1. NaZnPO4 (space group P21/c), Zn vacancy, in the growth that favours it most: r2SCAN with HSE06 band edges formation energy with Fermi level in mid gap 1.75 eV